| compound | symmetry | system | method | remark | result |
|---|---|---|---|---|---|
| alpha-Al2O3 | R-3c | Be on Al's site, charge +1, spin 1, about C1 symmetry, nucleus: Al with 6 O at 1.82 to 1.98 Å, 1.89 Å from the atom with the most spin | r2SCAN on HSE06 geometries | the isotropic part lacks core polarization | isotropic hyperfine parameter a for ²⁷Al -11.1 MHz; ²⁷Al dipolar hyperfine coupling b (A∥ = a_iso + 2b) 0.52 MHz |
| zinc-blende ZnS | F-43m | Li on Zn's site | r2SCAN with HSE06 band edges | a further charge may be stable; this method missed its lab check | highest stable defect charge state 0.00 e; lowest stable defect charge state -1 e |
| gas-phase dissociative electron attachment e⁻ + Hf(SiCl3)(NMe2)3 → Hf(NMe2)3⁻ + SiCl3 | - | - | B2GP-PLYP-D3(BJ)//ωB97X-D3(BJ) | not checked against measurements | 0 K thermochemical threshold energy 3.49 eV |
| diamond cubic Si | Fd-3m | Au on Si's site next to Te on Si's site, in its lowest form at each charge | DD-r2SCAN | - | lowest principal elastic dipole moment at charge 0 (positive sign: defect expands the lattice) 4.8 eV; second-largest principal component of the elastic dipole tensor for charge state 0 (positive if the defect expands the lattice) 11.7 eV; maximum eigenvalue of the elastic dipole tensor Pij for q = 0 (positive = expansive) 13.6 eV |